DFT results

When HfTiO4 [C2/m] (-1.5% uniaxial strain along [010]) is calculated with PET-OMAD-S (machine-learned potential), the average volume per atom is 12.6 Å3/atom.
When InGaAl2Se6 [No. 146] (+2.4% biaxial strain in the (0001) plane) is calculated with PET-OMat-S (machine-learned potential), the average volume per atom is 23.5 Å3/atom.